Task: estimate the DFT-r2SCAN result for a (10-10)-oriented surface of FeNi₃ in P6₃/mmc, no. 194 (2 Ni termination above FeNi).
Answer: moment within spheres of topmost atoms (Ni) 0.86 μB and moment within spheres of topmost atoms (Fe) 3.17 μB

Q: What does r2SCAN with HSE06 band edges give for a substitutional Li impurity at the Zn site in chalcopyrite zinc silicon arsenide (at the defect's most favorable μ limit)?
A: The formation energy with Fermi level at valence band top (charge 0) is 0.90 eV and the formation energy with Fermi level at valence band top (charge -1) is 0.93 eV.

Q: What does r2SCAN+rVV10 give for the (001) surface of K6ZnBi5 in Pmmn (ending in K over 2 Bi and 2 K)?
A: The work function is 1.9 eV.

Q: What does DFT-HSE06 give for a substitutional Mg impurity at the In site in Cu₂In₂S₃Te in C2, no. 5?
A: The transition level above valence band (0/-1) is 0.04 eV and the transition level below conduction band (0/-1) is 1.00 eV.

Q: What does DFT-r2SCAN give for a (110)-oriented surface of AlSc₅ in Cmmm, no. 65 (a half-occupied layer of Sc termination above Sc and Sc)?
A: The outer atoms move out from slab middle (Sc) is -0.13 Å.

Task: estimate the DFT-r2SCAN result for a substitutional Mg impurity at the Si site neighboring a substitutional F impurity at the O site in alpha-quartz silica.
Answer: transition level above valence band (0/-1) 1.39 eV

Task: estimate the r2SCAN with HSE06 band edges result for a substitutional Mg impurity at the Y site in T-yttrium tantalate in I4₁/a, no. 88 (at the defect's most favorable μ limit).
Answer: formation energy with Fermi level at valence band top (charge +1) 1.68 eV and formation energy with Fermi level at valence band top (charge -1) 3.67 eV

Task: estimate the r2SCAN with HSE06 band edges result for Se on Zn's site in Zn2SeS in R3m (site 3a at 0 0 0) (remark: further charges may be stable).
Answer: zero phonon line (hole capture at charge -2) 1.78 eV, relaxation energy (hole capture at charge -2) 0.64 eV, mean phonon energy (hole capture at charge -2) 17 meV, lower bound on the Huang Rhys factor (hole capture at charge -2) 37.8, classical barrier to nonradiative capture (hole capture at charge -2) 0.51 eV and emission peak if radiative (hole capture at charge -2) 1.14 eV